compound, symmetry, case, theory, remark, result
"bare NiSi(010), in the setting Pnma, whose b is the shortest axis", -, "C atom (in C5H5; bonded to H and 2 C, and to Si of the surface) of reacted MgCp2 (split into C5H5Mg (on Ni) and C5H5 (on Ni and Si)), coverage 0.89 per nm²", r2SCAN on r2SCAN+rVV10 geometries, "the thin slab distorts; the surface is metastable, as it has a lower form; other products may be lower", "Bader charge of C (ground state) -0.64 e; Bader charge of C (with the core hole, counting its charge) -1.37 e; adsorbate's gain of Bader electrons with the core hole (which overstates the charge transfer) 0.65"
adsorbate-free Ta (110) facet, -, "C atom (bonded to 3 H and O) of intact adsorbed MeOH, adsorbed at an areal density of 0.81/nm²", r2SCAN on r2SCAN+rVV10 geometries, "at best metastable, as a reacted form is lower", "Bader charge of C (ground state) 0.36 e; Bader charge of C (with the core hole, counting its charge) -0.74 e; adsorbate's gain of Bader electrons with the core hole (which overstates the charge transfer) 0.61"
clean Si-Co-Si trilayer-terminated CoSi₂(111), -, "C atom (bonded to 3 H and C; one of 2 alike) of intact adsorbed AlMe2(OiPr), adsorbed at an areal density of 0.91/nm²", r2SCAN on r2SCAN+rVV10 geometries, "at best metastable, as a reacted form is lower", "Bader charge of C (ground state) 0.08 e; Bader charge of C (with the core hole, counting its charge) -1.09 e; adsorbate's gain of Bader electrons with the core hole (which overstates the charge transfer) 0.31"
"bare cubic TaN(100), distorted", -, "C atom (in C2H3O; bonded to 3 H and C) of reacted acetic acid (split into C2H3O (on Ta) and OH (on Ta)), coverage 0.65 per nm²", r2SCAN on r2SCAN+rVV10 geometries, "the thin slab distorts; the surface is metastable, as it has a lower form; other products may be lower", "Bader charge of C (ground state) 0.06 e; Bader charge of C (with the core hole, counting its charge) -1.10 e; adsorbate's gain of Bader electrons with the core hole (which overstates the charge transfer) 0.67"
non-crystalline SiO₂ carrying 4.1 OH per nm² of surface, -, "C atom (in a molecule with no bond to the surface; bonded to 2 H and 2 C; 0.4 Å below the adsorbate-free surface's top heavy atom) of intact adsorbed BuSH, adsorbed at an areal density of 0.69/nm²", r2SCAN on r2SCAN+rVV10 geometries, "one small patch, and a learned potential made the glass; the surface is metastable, as it has a lower form", "Bader charge of C (ground state) 0.14 e; Bader charge of C (with the core hole, counting its charge) -1.04 e; adsorbate's gain of Bader electrons with the core hole (which overstates the charge transfer) 0.07"
bare RuAl(110) surface, -, "C atom (bonded to O and W, and to 2 Ru and Al of the surface; one of 3 alike) of intact adsorbed W(CO)6, adsorbed at an areal density of 1.00/nm²", r2SCAN on r2SCAN+rVV10 geometries, "at best metastable, as a reacted form is lower", "Bader charge of C (ground state) 0.26 e; Bader charge of C (with the core hole, counting its charge) -0.40 e; adsorbate's gain of Bader electrons with the core hole (which overstates the charge transfer) 1.07; range of the initial-state C 1s shifts over the like atoms (highest less lowest) 0.17 eV"
bare Si(100) p(2×2) surface with tilted dimers, -, "C atom (bonded to H, 2 C and Hf; one of 5 alike) of intact adsorbed HfCp(NMe2)3, adsorbed at an areal density of 0.85/nm²", r2SCAN on r2SCAN+rVV10 geometries, "partly dissociated, with a bond stretched by over 18%", Bader charge of C (ground state) -0.10 e; range of the initial-state C 1s shifts over the like atoms (highest less lowest) 0.16 eV
GaSb, "F4̄3m, #216", "C substituting for Sb at the (110) antiphase boundary, charge state -1", r2SCAN (VASP), -, Bader charge of C (on the site nearest the fault plane) -1.2 e; shortest C-Ga distance (on the site nearest the fault plane) 2.073 Å; displacement of C off its site (on the site nearest the fault plane) 0.08 Å; Bader charge of C (far from the fault) -1.2 e; shortest C-Ga distance (far from the fault) 2.070 Å; displacement of C off its site (far from the fault) 0.03 Å
adsorbate-free Mo (110) facet, -, "C atom (bonded to 2 H, O and C) of intact adsorbed BuOH, adsorbed at an areal density of 0.89/nm²", r2SCAN on r2SCAN+rVV10 geometries, -, "Bader charge of C (ground state) 0.44 e; Bader charge of C (with the core hole, counting its charge) -0.65 e; adsorbate's gain of Bader electrons with the core hole (which overstates the charge transfer) 0.46"
gaseous hexane, -, "C atom (bonded to 3 H and C; one of 2 alike), isolated molecule", r2SCAN on r2SCAN+rVV10 geometries, -, "Bader charge of C (ground state) -0.03 e; Bader charge of C (with the core hole, counting its charge) -1.10 e"
bare NiAl(110), -, "C atom (bonded to 3 H and C; one of 4 alike) of intact adsorbed SiH3(NiPr2), coverage 1.08 per nm²", r2SCAN on r2SCAN+rVV10 geometries, "partly dissociated, with a bond stretched by over 18%; the hole is probably overscreened in this small cell", "Bader charge of C (with the core hole, counting its charge) -1.09 e; adsorbate's gain of Bader electrons with the core hole (which overstates the charge transfer) 0.40"
Ni2Al3, P-3m1, "C trapped at a vacancy of Al, the lowest of the inequivalent Al sites, C next to 4 Ni and 1 Al", r²SCAN, -, Bader charge of C -0.82 e; Bader volume of C 11.4 Å³
adsorbate-free Ru (0001) facet, -, "C atom (in C6H7; bonded to H and 2 C, and to Ru of the surface; one of 4 alike) of reacted Pt(MeCp)Me3 (split into C2H6Pt (on Ru), C6H7 (on Ru) and CH3 (on Ru)), adsorbed at an areal density of 0.99/nm²", r2SCAN on r2SCAN+rVV10 geometries, other products may be lower, "Bader charge of C (ground state) -0.15 e; Bader charge of C (with the core hole, counting its charge) -1.19 e; adsorbate's gain of Bader electrons with the core hole (which overstates the charge transfer) 0.89; range of the initial-state C 1s shifts over the like atoms (highest less lowest) 0.59 eV"
adsorbate-free Cu (100) facet, -, "C atom (bonded to 2 H, O and C) of intact adsorbed EtOH, adsorbed at an areal density of 0.99/nm²", r2SCAN on r2SCAN+rVV10 geometries, -, "Bader charge of C (ground state) 0.44 e; Bader charge of C (with the core hole, counting its charge) -0.64 e; adsorbate's gain of Bader electrons with the core hole (which overstates the charge transfer) 0.39"
bare amorphous InGaZnO4, -, "C atom (in C6H15InN; bonded to 2 H, C and In) of reacted (3-dimethylaminopropyl)dimethylindium (split into C6H15InN (on O) and CH3 (on In)), coverage 0.86 per nm²", r2SCAN on r2SCAN+rVV10 geometries, "one small patch, and a learned potential made the glass; other products may be lower", "Bader charge of C (ground state) -0.34 e; Bader charge of C (with the core hole, counting its charge) -1.16 e; adsorbate's gain of Bader electrons with the core hole (which overstates the charge transfer) 0.12"
adsorbate-free Rh (111) facet, -, "C atom (in CH3Zn; bonded to 3 H and Zn) of reacted ZnMe2 (split into CH3Zn (on Rh) and CH3 (on Rh)), adsorbed at an areal density of 1.01/nm²", r2SCAN on r2SCAN+rVV10 geometries, other products may be lower, Bader charge of C (ground state) -0.40 e
bare TiN(100) surface, -, "C atom (bonded to 2 H and 2 C; one of 2 alike) of intact adsorbed BuSH, adsorbed at an areal density of 0.86/nm²", r2SCAN on r2SCAN+rVV10 geometries, the hole is probably overscreened in this small cell, "Bader charge of C (with the core hole, counting its charge) -1.09 e; adsorbate's gain of Bader electrons with the core hole (which overstates the charge transfer) 0.56"
gaseous tris(acetylacetonato)aluminium (Al(acac)3), -, "C atom (bonded to O and 2 C; one of 6 alike), isolated, in vacuum", r2SCAN on r2SCAN+rVV10 geometries, -, "Bader charge of C (ground state) 0.74 e; Bader charge of C (with the core hole, counting its charge) -0.36 e"
adsorbate-free W (110) facet, -, "C atom (bonded to 3 H and C) of intact adsorbed acetic acid, adsorbed at an areal density of 0.88/nm²", r2SCAN on r2SCAN+rVV10 geometries, "at best metastable, as a reacted form is lower", "Bader charge of C (ground state) -0.04 e; Bader charge of C (with the core hole, counting its charge) -1.12 e; adsorbate's gain of Bader electrons with the core hole (which overstates the charge transfer) 0.45"
4H-SiC, -, "complex formed by a substitutional As impurity at the Si site and a vacancy on the C sublattice, 4H polytype, charge -1, on the C site with 4 Si at 1.89 Å and the Si site with 4 C at 1.89 to 1.90 Å, atom: C with 3 Si at 1.87 to 1.89 Å and 1 As at 1.99 Å, 2.0 Å from the defect", r²SCAN, the vacancy's electrons may be shared out unevenly, Bader charge of C (ground state) -2.30 e; change in the Bader charge of C (from the perfect crystal) 0.43 e
hydroxyl-covered (0001) face of alpha-Al₂O₃ bearing 15.3 bridged OH groups per square nanometre, -, "C atom (bonded to 3 H and C; one of 4 alike) of intact adsorbed Zr(NEtMe)4, adsorbed at an areal density of 0.73/nm²", r2SCAN on r2SCAN+rVV10 geometries, -, "Bader charge of C (ground state) -0.05 e; Bader charge of C (with the core hole, counting its charge) -1.13 e; adsorbate's gain of Bader electrons with the core hole (which overstates the charge transfer) 0.08; range of the initial-state C 1s shifts over the like atoms (highest less lowest) 0.18 eV"
amorphous Si₃N₄ with areal densities of 4.3 × 10¹⁴ NH₂/cm² and 4.3 × 10¹⁴ NH/cm², -, "C atom (bonded to 2 H and 2 C; one of 2 alike) of intact adsorbed BuNH2, adsorbed at an areal density of 0.86/nm²", r2SCAN on r2SCAN+rVV10 geometries, "one small patch, and a learned potential made the glass; the surface is metastable, as it has a lower form; a bond of the surface opens", "Bader charge of C (ground state) 0.03 e; Bader charge of C (with the core hole, counting its charge) -1.07 e; adsorbate's gain of Bader electrons with the core hole (which overstates the charge transfer) 0.09; range of the initial-state C 1s shifts over the like atoms (highest less lowest) 0.11 eV"
(2×1)-reconstructed Si₀.₅Ge₀.₅(100) with each dimer atom capped by a single H, -, "C atom (bonded to H, C and N; one of 2 alike) of intact adsorbed 1,3-dimethylimidazol-2-ylidene, adsorbed at an areal density of 0.82/nm²", r2SCAN on r2SCAN+rVV10 geometries, "one random arrangement of the alloy; at best metastable, as a reacted form is lower; a bond of the surface opens", Bader charge of C (ground state) 0.45 e
(2×2) phase of fcc-site O on Ir(111) at 1/4 ML coverage, -, "C atom (bonded to H and 2 O) of intact adsorbed HCOOH, adsorbed at an areal density of 0.98/nm²", r2SCAN on r2SCAN+rVV10 geometries, -, "Bader charge of C (ground state) 1.62 e; Bader charge of C (with the core hole, counting its charge) 0.43 e; adsorbate's gain of Bader electrons with the core hole (which overstates the charge transfer) 0.85"